According to MACE-MPA-0+D3(BJ) (machine-learned potential), WMo3S5Se3 (space group Cm) (+1.6% biaxial strain in the (100) plane) has a volume of 19.1 Å³/atom.